DFT results

Compound  System  Functional  Remark  Zero-point correction to the activation barrier (from the adsorbed state) [eV]  Zero-point correction to the transition-state energy (relative to the separated reactants) [eV]
α-cristobalite SiO2(101) with a single-silanol density of 4.9 nm⁻²  reaction O-AlCl2* + N2H4 → O-AlCl(NHNH2)* + HCl (co-reactant's ligand exchange; following O-H* + AlCl3 → O-AlCl2* + HCl; the grafted Al is bonded to one O and one OH of the surface), A_cell = 1.63 nm²  r2SCAN+rVV10  the saddle covers only part of the step  -0.09  0.00